Task: estimate the r2SCAN+rVV10 result for the cubic Ag (100)/rhombohedral Al2O3 (0001) interface, lattice match 4.
Answer: shortest distance across 2.52 Å and interface dipole -0.198 eV

Q: What does r2SCAN+rVV10 give for I4/mmm In(110) on P2/c YTaO4(11-1)?
A: The shortest distance across is 2.46 Å and the interface dipole is 0.532 eV.

Task: estimate the r2SCAN+rVV10 with HSE06 band edges result for I41/amd TiO2(112) on P4/nmm WO3(001).
Answer: valence offset (film less substrate) 0.229 eV and conduction offset (film less substrate) 2.16 eV

Q: What does r2SCAN+rVV10 with HSE06 band edges give for the triclinic HfZrO4 (001) [baddeleyite (001)]/cubic BN (100) interface?
A: The valence offset (film less substrate) is -1.55 eV and the conduction offset (film less substrate) is -1.97 eV.

Q: What does r2SCAN+rVV10 give for the cubic Ag (100)/monoclinic TaON (11-1) interface (remark: this method failed a lab check: work of separation)?
A: The work of separation is 0.944 J/m².

Task: estimate the r2SCAN+rVV10 with HSE06 band edges result for the orthorhombic YAlO3 (001)/rhombohedral LaAlO3 (11-20) interface.
Answer: valence offset (film less substrate) -0.0668 eV and conduction offset (film less substrate) 2.05 eV

Task: estimate the a dielectric-dependent hybrid + SOC result for the PbSnO3–SrSnO3 heterointerface, pseudomorphic on BaSnO3(001).
Answer: hole barrier from the first layer into the second 0.997 eV, theoretical first layer's gap 2.99 eV and theoretical second layer's gap 3.93 eV

Task: estimate the r2SCAN+rVV10 result for the tetragonal FePt (101)/tetragonal MgH2 (101) interface (remark: this method failed a lab check: work of separation).
Answer: work of separation 2.08 J/m²

Task: estimate the r2SCAN+rVV10 result for P63/mmc NbSe2(0001) on I4/mcm CuAl2(101).
Answer: work of separation 1.27 J/m², shortest distance across 2.39 Å and contact potential 1.12 eV

Task: estimate the r2SCAN+rVV10 result for I4/mcm CoSn2(110) on P42/mnm MgSb2O6(101), fit 2.
Answer: shortest distance across 1.87 Å and interface dipole -0.833 eV

Task: estimate the r2SCAN+rVV10 result for bilayer GeP (remark: this method failed a lab check: normal stiffness).
Answer: normal stiffness 29.5 GPa/nm

Q: What does r2SCAN+rVV10 give for the cubic CsF (100)/cubic SrS (100) interface, lattice match 2?
A: The work of separation is 0.295 J/m², the shortest distance across is 2.46 Å and the interface dipole is -1.38 eV.

Task: estimate the r2SCAN+rVV10 with HSE06 band edges result for the orthorhombic CaCl2 (100)/hexagonal WSe2 (0001) interface.
Answer: valence offset (film less substrate) -3.87 eV and conduction offset (film less substrate) 1.76 eV

Q: What does r2SCAN+rVV10 give for the cubic KBr (100)/hexagonal CdSe (11-20) interface?
A: The work of separation is 0.201 J/m², the shortest distance across is 2.83 Å and the interface dipole is -0.794 eV.

Task: estimate the r2SCAN+rVV10 result for Pbam Ru5Si3(010) on P4/nmm CaHI(001) (remark: this method failed a lab check: work of separation).
Answer: work of separation 0.477 J/m²

Task: estimate the r2SCAN+rVV10 result for the SiO2 (001) [P41212]/tetragonal ZrO2 (001) interface.
Answer: work of separation 2.95 J/m², shortest distance across 1.64 Å and interface dipole 1.42 eV

Task: estimate the r2SCAN+rVV10 with HSE06 band edges result for the orthorhombic InPO4 (010)/TiO2 (101) [P42/mnm] interface.
Answer: valence offset (film less substrate) -0.995 eV and conduction offset (film less substrate) 0.158 eV

Task: estimate the r2SCAN+rVV10 with HSE06 band edges result for the cubic SrSe (100)/orthorhombic In4Te3 (010) interface.
Answer: valence offset (film less substrate) -1.24 eV and conduction offset (film less substrate) 1.23 eV

Task: estimate the r2SCAN+rVV10 with HSE06 band edges result for R-3m CdCl2(0001) on R-3m NiCl2(0001).
Answer: valence offset (film less substrate) -0.614 eV and conduction offset (film less substrate) 0.0139 eV

Q: What does r2SCAN+rVV10 with HSE06 band edges give for the cubic LiCl (100)/tetragonal CuBSe2 (101) interface, lattice match 2?
A: The valence offset (film less substrate) is -3.69 eV and the conduction offset (film less substrate) is 1.86 eV.

Q: What does r2SCAN+rVV10 with HSE06 band edges give for R-3c NaNO3(10-14) on P2/c InTaO4(110)?
A: The valence offset (film less substrate) is -1.56 eV and the conduction offset (film less substrate) is -1.79 eV.

Q: What does r2SCAN+rVV10 with HSE06 band edges give for Pnma IrGe(001) on F-43m ZnS(100) (remark: this method failed a lab check: a barrier's change between two metals on one substrate)?
A: The electron barrier is 1.77 eV and the hole barrier is 1.63 eV.

Task: estimate the r2SCAN+rVV10 result for Zr6CuSn2 [Cmcm].
Answer: bulk modulus 114 GPa

Q: What does r2SCAN+rVV10 give for the cubic TiW (100) [bcc (100)]/cubic KBr (100) interface (remark: this method failed a lab check: work of separation)?
A: The work of separation is 0.621 J/m².